DFT results

Within rev-vdW-DF2//r²SCAN+rVV10, the reaction Br(g) → Br(surface) on (11-20) face of 4H-SiC, initially bare, after uptake of 1.9 Br per square nanometre (1.07 nm² cell) (remark: r2SCAN+rVV10 missed its lab check on metals) is found to have an average ΔE of reaction over the coverage range from zero to the present coverage of -3.07 eV.
Within rev-vdW-DF2//r²SCAN+rVV10, the reaction 1/2 I2(g) → I(surface) on initially bare ZrN(100), after adsorbing 1.2 I per nm² (0.84 nm² cell) (remark: not checked against measurements) is found to have an average ΔE of reaction over the coverage range from zero to the present coverage of -2.44 eV.
Within rev-vdW-DF2//r²SCAN+rVV10, the reaction 1/2 O2(g) → O(surface) on O-covered (15.3 per nm²) rearranged C54-TiSi2(001), starting from the bare surface (1.57 nm² cell) (remark: not checked against measurements; a rebuilt layer, which a real surface needn't reach) is found to have an average ΔE of reaction over the coverage range from zero to the present coverage of -4.12 eV and an average ΔE of reaction over the coverage range from 11.5 per nm² to the present coverage of -4.37 eV.
The reaction O(g) → O(surface) on initially bare Ag(100), after adsorbing 3.0 O per nm² (1.33 nm² cell) was studied in r²SCAN+rVV10 (remark: this method missed its lab check), where its average ΔE of reaction over the coverage range from zero to the present coverage equals -3.86 eV.
Within r²SCAN+rVV10, the reaction H2O(g) → O(surface) + H2(g) on dimerized Si0.5Ge0.5(100) (2×1) with one Cl at each end of every dimer, after O adsorption at an areal density of 6.5 atoms per nm² (1.23 nm² cell) (remark: this method missed its lab check on metals; a rebuilt layer, which a real surface needn't reach; one random arrangement of the alloy) is found to have an average ΔE of reaction over the coverage range from zero to the present coverage of -1.64 eV.
Within HSE06//r²SCAN+rVV10, the reaction 1/2 O2(g) → O(surface) on initially bare GaAs(110), after adsorbing 4.4 O per nm² (1.35 nm² cell) (remark: r2SCAN+rVV10 missed its lab check on metals; a rebuilt layer, which a real surface needn't reach) is found to have an average ΔE of reaction over the coverage range from zero to the present coverage of -2.40 eV and an average ΔE of reaction over the coverage range from 2.2 per nm² to the present coverage of -2.45 eV.
Within rev-vdW-DF2//r²SCAN+rVV10, the reaction NH2(surface) + HF(g) → F(surface) + NH3(g) on rearranged form of α-cristobalite SiO2(101) with NH2, after replacing 4.9 NH2 per nm² by F (1.63 nm² cell) (remark: not checked against measurements; a rebuilt layer, which a real surface needn't reach; the surface is metastable, as it has a lower form) is found to have an average ΔE of reaction over the coverage range from zero to the present coverage of -0.72 eV and an average ΔE of reaction over the coverage range from 3.7 per nm² to the present coverage of -0.61 eV.
The reaction HF(g) → HF(surface, split or whole) on HF-adsorbed hydroxylated β-Ga2O3(010) (5.8 HF/nm² on a surface with 5.8 terminal and 5.8 bridging OH/nm²) (1.37 nm² cell) was studied in rev-vdW-DF2//r²SCAN+rVV10 (remark: not checked against measurements; the starting surface has a lower form), where its average ΔE of reaction over the coverage range from zero to the present coverage equals -1.12 eV and its average ΔE of reaction over the coverage range from 4.4 per nm² to the present coverage equals -1.02 eV.
The reaction HF(g) → HF(surface, split or whole) on initially bare (110)-oriented rutile GeO2 after a surface uptake of 0.9 × 10¹⁴ HF/cm² (1.07 nm² cell) was studied in rev-vdW-DF2//r²SCAN+rVV10 (remark: not checked against measurements; sensitive to the slab's thickness), where its average ΔE of reaction over the coverage range from zero to the present coverage equals -1.60 eV.
Within rev-vdW-DF2//r²SCAN+rVV10, the reaction N(surface) + O2(g) → 2 O(surface) + 1/2 N2(g) on initially bare cubic TaN(100) with 10.4 N per nm² removed and 2 O put in place of each (0.77 nm² cell) (remark: not checked against measurements; a rebuilt layer, which a real surface needn't reach; r2SCAN+rVV10's magnetism here may be an artefact; the slab may be too thin; the starting surface has a lower form) is found to have an average ΔE of reaction over the coverage range from zero to the present coverage of -6.38 eV.
The reaction 1/2 I2(g) → I(surface) on I adsorbed on clean Si(100)-p(2×2) with tilted dimers, 10.2 atoms/nm² (1.18 nm² cell) was studied in HSE06//r²SCAN+rVV10 (remark: r2SCAN+rVV10 missed its lab check on metals; a rebuilt layer, which a real surface needn't reach), where its average ΔE of reaction over the coverage range from zero to the present coverage equals -1.04 eV and its average ΔE of reaction over the coverage range from 8.5 per nm² to the present coverage equals -0.31 eV.
The reaction HF(g) → HF(surface, split or whole) on HF-modified GaN(0001) (1.0 HF adsorbed per nm², top Ga initially 75% NH2-capped and 25% NH3-capped) (1.05 nm² cell) was studied in (RPA+rSE)@PBEsol//r²SCAN+rVV10 (remark: not checked against measurements; the polar slab has an unscreened field), where its average ΔE of reaction over the coverage range from zero to the present coverage equals -1.64 eV.
The reaction HCl(g) → HCl(surface, split or whole) on initially bare amorphous InGaZnO4, after adsorbing 12.0 HCl per nm² (1.16 nm² cell) was studied in HSE06//r²SCAN+rVV10 (remark: not checked against measurements; a rebuilt layer, which a real surface needn't reach; one patch of a glass that a learned potential made), where its average ΔE of reaction over the coverage range from 7.7 per nm² to the present coverage equals -1.14 eV.
Within r²SCAN+rVV10, the reaction HBr(g) → Br(surface) + 1/2 H2(g) on initially clean Rh(100) after adsorption of 10.5 Br atoms per nm² (1.15 nm² cell) (remark: this method missed its lab check; a rebuilt layer, which a real surface needn't reach; its electronic state is in doubt; r2SCAN+rVV10's magnetism here may be an artefact) is found to have an average ΔE of reaction over the coverage range from zero to the present coverage of -1.29 eV.
The reaction HCl(g) → Cl(surface) + 1/2 H2(g) on W(110), with half a layer of O in threefold hollows (2×1), after adsorbing 10.6 Cl per nm² (1.13 nm² cell) was studied in RPBE//r²SCAN+rVV10 (remark: r2SCAN+rVV10 missed its lab check; a rebuilt layer, which a real surface needn't reach), where its average ΔE of reaction over the coverage range from zero to the present coverage equals -0.18 eV.
Within rev-vdW-DF2//r²SCAN+rVV10, the reaction HF(g) → HF(surface, split or whole) on α-Al2O3(1-102) (initially bare) at a coverage of 4.1 HF/nm² (1.22 nm² cell) (remark: not checked against measurements) is found to have an average ΔE of reaction over the coverage range from zero to the present coverage of -2.12 eV and an average ΔE of reaction over the coverage range from 1.6 per nm² to the present coverage of -2.12 eV.
The reaction S(g) → S(surface) on NiSi(010) (Pnma, b < a and b < c) with 10.6 S atoms per nm² adsorbed on the clean surface (1.13 nm² cell) was studied in rev-vdW-DF2//r²SCAN+rVV10 (remark: not checked against measurements; a rebuilt layer, which a real surface needn't reach; the starting surface has a lower form), where its average ΔE of reaction over the coverage range from zero to the present coverage equals -4.40 eV.
The reaction H(surface) + HF(g) → F(surface) + H2(g) on partially F-substituted Ge(100)-(2×1):H (one H per dimer atom, 0.8 H nm⁻² exchanged for F) (1.28 nm² cell) was studied in RPA@PBEsol//r²SCAN+rVV10 (remark: r2SCAN+rVV10 missed its lab check on metals), where its average ΔE of reaction over the coverage range from zero to the present coverage equals -0.35 eV.
Within RPBE//r²SCAN+rVV10, the reaction O(surface) + 2 HCl(g) → 2 Cl(surface) + H2O(g) on initially clean α-MoO3(010) slab in which 5.4 oxygen atoms per nm² have each been exchanged for 2 Cl (1.29 nm² cell) (remark: not checked against measurements; a rebuilt layer, which a real surface needn't reach; the slab may be too thin) is found to have an average ΔE of reaction over the coverage range from zero to the present coverage of -0.02 eV and an average ΔE of reaction over the coverage range from 3.1 per nm² to the present coverage of -0.09 eV.
Within r²SCAN+rVV10, the reaction 1/2 N2(g) → N(surface) on initially bare RuAl(110), after adsorbing 8.0 N per nm² (1.00 nm² cell) (remark: this method missed its lab check; a rebuilt layer, which a real surface needn't reach; r2SCAN+rVV10's magnetism here may be an artefact) is found to have an average ΔE of reaction over the coverage range from 4.0 per nm² to the present coverage of -0.15 eV.
Within RPBE//r²SCAN+rVV10, the reaction 1/2 O2(g) → O(surface) on initially clean Au(111) after adsorption of 13.7 O atoms per nm² (0.87 nm² cell) (remark: r2SCAN+rVV10 missed its lab check; a rebuilt layer, which a real surface needn't reach) is found to have an average ΔE of reaction over the coverage range from zero to the present coverage of 0.28 eV and an average ΔE of reaction over the coverage range from 10.3 per nm² to the present coverage of 0.54 eV.
The reaction O(surface) + 2 HCl(g) → 2 Cl(surface) + H2O(g) on initially bare tetragonal SrTiO3(001), TiO2-ended, after replacing 2.5 O per nm² by 2 Cl each (1.21 nm² cell) was studied in rev-vdW-DF2//r²SCAN+rVV10 (remark: not checked against measurements), where its average ΔE of reaction over the coverage range from zero to the present coverage equals -1.71 eV and its average ΔE of reaction over the coverage range from 0.8 per nm² to the present coverage equals -1.62 eV.
The reaction O(surface) + 2 HF(g) → 2 F(surface) + H2O(g) on fluorinated m-HfO2(001) [7.6 bridging F nm⁻², 3.8 O nm⁻² → 2 F each] (1.05 nm² cell) was studied in RPBE//r²SCAN+rVV10 (remark: not checked against measurements; the starting surface has a lower form), where its average ΔE of reaction over the coverage range from zero to the present coverage equals -1.27 eV and its average ΔE of reaction over the coverage range from 2.8 per nm² to the present coverage equals -1.19 eV.
Within rev-vdW-DF2//r²SCAN+rVV10, the reaction 1/2 H2(g) → H(surface) on H adsorbed on clean NbN(100), coverage 2.6 nm⁻² (0.78 nm² cell) (remark: not checked against measurements) is found to have an average ΔE of reaction over the coverage range from zero to the present coverage of 0.06 eV and an average ΔE of reaction over the coverage range from 1.3 per nm² to the present coverage of 0.08 eV.
The reaction 1/2 I2(g) → I(surface) on initially clean Ir(100) after adsorption of 10.2 I atoms per nm² (1.18 nm² cell) was studied in rev-vdW-DF2//r²SCAN+rVV10 (remark: r2SCAN+rVV10 missed its lab check; a rebuilt layer, which a real surface needn't reach), where its average ΔE of reaction over the coverage range from zero to the present coverage equals -1.35 eV and its average ΔE of reaction over the coverage range from 6.8 per nm² to the present coverage equals -0.29 eV.
The reaction H(surface) + HF(g) → F(surface) + H2(g) on diamond(111), with one H on each top C atom, after replacing 4.6 H per nm² by F (0.88 nm² cell) was studied in HSE06//r²SCAN+rVV10 (remark: r2SCAN+rVV10 missed its lab check on metals), where its average ΔE of reaction over the coverage range from zero to the present coverage equals 0.88 eV and its average ΔE of reaction over the coverage range from 1.1 per nm² to the present coverage equals 0.89 eV.
The reaction NH3(g) → N(surface) + 3/2 H2(g) on initially bare Mo(211), after adsorbing 16.5 N per nm² (0.97 nm² cell) was studied in RPBE//r²SCAN+rVV10 (remark: r2SCAN+rVV10 missed its lab check; a rebuilt layer, which a real surface needn't reach; its electronic state is in doubt; r2SCAN+rVV10's magnetism here may be an artefact), where its average ΔE of reaction over the coverage range from zero to the present coverage equals 0.03 eV.
The reaction HI(g) → I(surface) + 1/2 H2(g) on I adsorbed on clean InP(110), coverage 2.7 nm⁻² (1.47 nm² cell) was studied in r²SCAN+rVV10 (remark: this method missed its lab check on metals; a rebuilt layer, which a real surface needn't reach), where its average ΔE of reaction over the coverage range from zero to the present coverage equals -1.40 eV.
Within HSE06//r²SCAN+rVV10, the reaction NH2(surface) + 1/2 Br2(g) → Br(surface) + 1/2 N2(g) + H2(g) on β-Si3N4(10-10) terminated by 4.5 NH2 and 4.5 NH per nm², after substitution of 4.5 NH2 per nm² by Br (1.32 nm² cell) (remark: not checked against measurements) is found to have an average ΔE of reaction over the coverage range from zero to the present coverage of 0.59 eV.
Within HSE06//r²SCAN+rVV10, the reaction O(surface) + F2(g) → 2 F(surface) + 1/2 O2(g) on rearranged fluorinated wurtzite-type ZnO(10-10) with surface F, after 2-for-1 replacement of oxygen by fluorine (4.5 O replaced per nm²) (1.34 nm² cell) (remark: not checked against measurements; a rebuilt layer, which a real surface needn't reach) is found to have an average ΔE of reaction over the coverage range from zero to the present coverage of -3.95 eV.
Within rev-vdW-DF2//r²SCAN+rVV10, the reaction 1/2 Cl2(g) → Cl(surface) on monolayer MoS2 + 8.6 Cl/nm² adsorbed (1.40 nm² cell) (remark: not checked against measurements; a rebuilt layer, which a real surface needn't reach) is found to have an average ΔE of reaction over the coverage range from 2.9 per nm² to the present coverage of -0.16 eV.
The reaction HF(g) → F(surface) + 1/2 H2(g) on initially bare Si-Co-Si-trilayer-terminated CoSi2(111) after adsorption of 3.6 F per nm² (1.10 nm² cell) was studied in rev-vdW-DF2//r²SCAN+rVV10 (remark: not checked against measurements), where its average ΔE of reaction over the coverage range from zero to the present coverage equals -1.25 eV.